SevenNet-l3i5 (machine-learned potential) gives KLaTi2O6 in Amm2 a volume of 12.3 Å³ per atom.
PBE+D3(BJ) predicts that ZrMoPBr in Pmm2 has a volume of 18.5 Å³ per atom.